Crystal; Symmetry; Case; Functional; Remark; Result
ordered Al0.5In0.5Sb0.625As0.375; P3m1, #156; -; PET-OMat-S (machine-learned potential); -; bulk modulus K 46 GPa
ordered Sn0.5Ge0.5O2; P2/c, #13; -1% (001) biaxial strain; DFT (PBE); -; "cell parameter a 4.572 Å; lattice parameter b 5.546 Å; c 5.102 Å; ρ_calc 6.562 g/cm^3; mean nearest-neighbour distance 1.929 Å; shortest center-to-vertex distance in the Ge coordination polyhedron 1.874 Å"
niobium monoxide (NbO); Pm-3m, #221; -2% (001) biaxial strain; MACE-MPA-0 (machine-learned potential); without LO-TO splitting; highest optical phonon frequency at Γ 503 cm^-1
TiRuO4; P21/c; +2.25% shear strain between [001] and [010]; DFT (PBEsol); -; magnetic moment per atom 0.08 μB per atom